Compound & System & Functional & Remark & Initial-state C 1s binding-energy shift caused by the defect (mean over 2 atoms 3.1 Å from the defect's centre) [eV] & Initial-state C 1s binding-energy shift caused by the defect (one atom 3.3 Å from the defect's centre, the lower in value of 2 sorts there) [eV] & Initial-state C 1s binding-energy shift caused by the defect (one atom 3.3 Å from the defect's centre, the higher in value of 2 sorts there) [eV] \\
\hline
nitrided SiO2 on 4H-SiC(11-20) & interstitial H (charge +1; 4.8 Å into the 4H-SiC from the interface; nearest its centre are H at 0.0 Å, C at 1.1 Å and Si at 1.8 Å) in a stack & PBEsol on HSE06 geometries & atoms' shifts narrowly missed their lab check; one small model of the interface & 0.52 & 0.37 & 0.50 \\